An ordered monolayer of the carboxylic acid C8H8O2 (R-COOH → RCOO* + ½ H2, R = benzyl) on (110) face of bare molybdenum (4.77 molecules per nm², 2 per cell) was studied in rev-vdW-DF2 (remark: not checked against measurements; a carboxylate has bent over, and binds through its carbon too), where its ΔE_rxn per molecule (vs uncoated surface + gas, negative if favourable) equals -2.67 eV and its reaction energy per unit area relative to the uncoated surface and gas-phase molecules (negative = favorable) equals -12.7 eV/nm².

Within transition-state theory with Eckart tunneling on r2SCAN-D4//ωB97X-D3(BJ), the gas-phase silylation Ta(CH3O)5 + SiH4 → Ta(CH3O)4(SiH3) + CH3OH (remark: not checked against measurements) is found to have a log10 k_HPL at 100 °C (k in cm³/molecule/s) of -30.2, a log10 k_HPL at 200 °C (k in cm³/molecule/s) of -26.6, a log10 k_HPL at 300 °C (k in cm³/molecule/s) of -24.3 and a log10 k_HPL at 400 °C (k in cm³/molecule/s) of -22.6.

Within r²SCAN, interstitial C at the coincidence interface of B20 CoSi(001) with TiN(001) (one solute atom per 0.77 nm², matched at 4:9 surface cells, rotated by 0°, TiN strained by -2.4% and -2.4%) (remark: not checked against measurements; an idealized interface, with no sites tried inside the TiN; r2SCAN probably overstates its magnetism; the host has moments that may be an artifact; the interface was relaxed in a higher electronic state) is found to have an E_seg,FS (interstitial site in bulk CoSi, solute on the TiN fracture surface, negative if favourable) of -2.15 eV.

Within HSE06 on r2SCAN geometries, Zn2SnO4 (P4122) with Mo on 6.25% of the Zn sites (1.5×10²¹ cm⁻³) (periodic array of neutral dopants, site beside 6 O, at the undoped r2SCAN lattice, no spin-orbit coupling) (remark: not checked against measurements) is found to have a band centre of the minority-spin Mo d states in the conduction band above the VBM of 6.26 eV, an E − EV at the bottom of the minority-spin Mo d conduction-band level of 6.06 eV, an E_top(Mo d, minority spin, in CB) − E_VBM of 6.47 eV, a fractional occupation of the conduction-band Mo d level in the minority spin channel of 0.0 % and a share on Mo of the minority-spin Mo d level in the conduction band of 67 %.

Within HSE06 ΔSCF on r2SCAN geometries, the nearest metal to an H on metal at an O vacancy holding one H (charge -1; with two electrons trapped on metals) in In-Ga-Zn oxide (amorphous, 2:1:1 metal atomic ratio) (remark: not checked against measurements; a learned potential made the glass; without the cell's charged background, about 0.2 eV higher per unit of positive charge; most sites may ionize in a larger cell; some sites aren't minima in HSE06; some sites include a lasting rearrangement of the glass; most sites are probably less stable than at charge +1) is found to have a Ga 2p core-level shift (CLS) averaged over 10 Ga sites and referenced to the mean Ga binding energy in the defect-free film of -0.10 eV, a lowest shift in Ga 2p core-electron binding energy (ΔCEBE) among 10 gallium sites, measured from the gallium mean in the defect-free film of -0.70 eV and a highest gallium 2p binding-energy shift among the 10 sites occupied by gallium, with that element's mean in the defect-free film taken as zero of 0.31 eV.

An O atom (bonded to 2 In, 1 Ga and 1 Zn; 3.48 Å from the defect) at interstitial H (charge +1; as a hydroxyl; nearest metals Ga at 2.4 Å, Zn at 2.6 Å, In at 2.7 Å, Ga at 3.2 Å and Zn at 3.3 Å) in low-density a-InGaZnO4 (ρ = 4.75 g/cm³) was studied in r²SCAN (remark: such values missed their lab check; a learned potential made the glass; includes a lasting rearrangement of the glass), where its C_Q(¹⁷O) equals -2.26 MHz and its asymmetry ηQ of the quadrupole coupling tensor equals 0.86.

*C2H4 + *O → *CH2CH + *OH on Ir(100) was studied in harmonic transition-state theory on RPBE//rev-vdW-DF2, where its base-10 logarithm of the per-site forward rate constant in s⁻¹ at 200 °C and unit coverages equals 2.2, its base-10 logarithm of the per-site forward rate constant in s⁻¹ at 300 °C and unit coverages equals 4.0, its base-10 logarithm of the per-site forward rate constant in s⁻¹ at 400 °C and unit coverages equals 5.2 and its log₁₀(k_−1/s⁻¹), reverse step, per site with θ = 1 for each reacting adsorbate, T = 300 °C equals 1.3.

self-trapped holes (a peroxide at charge +2) in amorphous Ga-Zn oxide (Ga:Zn = 1:5) (on atoms within a few Å of an O site at the top of the valence band, originally bonded to Zn at 1.90 Å, Zn at 1.98 Å, Zn at 1.98 Å, Zn at 2.01 Å, Fermi level at the conduction band minimum, against the perfect film) was studied in HSE06 (remark: a learned potential made the glass; not checked against measurements, and a related check on crystals missed; one site in one model), where its defect formation energy, q = +2 equals 3.44 eV.

The reaction C=C + HCl → C(Cl)-CH of one molecule with one C=C bond in a-C:H with a hydrogen content of 36 at.% (simulation cell C96H54) (at one 1.32 Å bond picked as typical, with the attacked C bonded to 3 C, and the double bond's other C to 3 C at angles of 116° and 126° to the bond, before the molecule comes) was studied in r2SCAN+rVV10 (remark: the glass is a bond-switching model), where its Bader charge on C at the site of attack equals 0.12 e and its Bader net atomic charge of the double bond's other C equals -0.22 e.

The reaction O-AlMe(OiPr)* + NH3 → O-AlMe(NH2)* + iPrOH (co-reactant's ligand exchange; following O-H* + AlMe2(OiPr) → O-AlMe(OiPr)* + CH4; the grafted Al is bonded to one O and one OH of the surface) on α-cristobalite SiO2(101) with 4.9 single silanols per nm² (1.63 nm² cell) was studied in HSE06-D3(BJ)//r2SCAN+rVV10 (remark: not checked against measurements; includes a rearrangement of the surface), where its adsorption energy E_ads of the reactant (negative = exothermic) equals -0.86 eV.

Within LAK with a full core hole on r2SCAN geometries, an O atom (neighbours In at 2.09 Å (which has 5 O), In at 2.15 Å (6 O), In at 2.18 Å (5 O), In at 2.31 Å (6 O); 2.48 Å from the defect) at an O vacancy (charge +2; the missing O was bonded to 4 In; nearest metals In at 2.1 Å, In at 2.3 Å, In at 2.5 Å, In at 2.6 Å and In at 3.3 Å) in a-In-Zn-O (cation ratio In:Zn = 2:1) (remark: such values missed their lab check; a learned potential made the glass) is found to have a chemical shift of the O K absorption edge onset vs. the same atom with the defect absent of -0.42 eV and an O K-edge absorption centroid shift relative to the same atom without the defect of -0.14 eV.

Y migration by the vacancy mechanism in Ta2N [P-31m] (on Ta's site, paired with a vacancy of Ta, rich limits set by the pure elements or spontaneous vacancies, ignoring other compounds) was studied in optB86b-vdW on r2SCAN geometries (remark: the same calculation in r2SCAN missed its lab check; diffusion in real samples may be far faster), where its Q with thermal equilibrium vacancies (Ta-rich limit) equals 6.15 eV and its Q with thermal equilibrium vacancies (N-rich limit) equals 4.60 eV.

Within r2SCAN+rVV10, Sb cluster with 3 atoms on Ag(111) (lowest form found, unreacted with the surface) (remark: this method missed its lab check) is found to have a −E_form per atom of the adsorbed cluster, relative to isolated adatoms (positive = stable) of 0.42 eV, an E_(N−1) + E1 − EN (adsorbed clusters and isolated adatom) of 0.79 eV and an Eb/n relative to isolated gas-phase atoms (positive = bound) of 3.11 eV.

The band of the O-H stretch of weakly hydrogen-bonded OH bonded to two Hf (one mode per cell) at the reacting site after the step O-H* + SiMe3(NMe2) → O-SiMe3* + HNMe2 on HfO2 (amorphous, surface OH: 6.7 nm⁻²) (1.2 nm² cell) was studied in GGA-PBEsol (remark: such values missed their lab check in r2SCAN+rVV10; one small patch, and a learned potential made the glass; the product may have lower forms), where its harmonic normal-mode frequency equals 3647 1/cm.

the elementary step SiBr3Cl* → SiBr2Cl* + Br* on Si-terminated MoSi2(10-11) (hexagonal phase) was studied in r2SCAN+rVV10//rev-vdW-DF2 (remark: the same calculation in rev-vdW-DF2 missed its lab check; the surface itself rearranges), where its forward barrier Ea,fwd, referenced to the adsorbed reactant equals 0.70 eV and its saddle-point energy with respect to the gaseous reactant equals 0.16 eV.

A surface Si atom (bonded to 4 Co and 2 Si, and to Ru of the adsorbate; 1.5 Å below the adsorbate-free surface's top heavy atom) beside reacted RuO4 (split into O3Ru (on Co and Si) and O (on Co and Si)) on Si-terminated bare CoSi2(111) surface (outermost trilayer Si-Co-Si) (coverage 0.91 per nm²) was studied in PBEsol ΔSCF on r2SCAN+rVV10 geometries (remark: its lab check passed, but had no case like this; other products may be lower), where its EB(Si 2p3/2) (EF = 0, calibrated to one experimental line) equals 99.75 eV and its Si 2p3/2 relative binding energy (substrate line set to zero) equals 0.17 eV.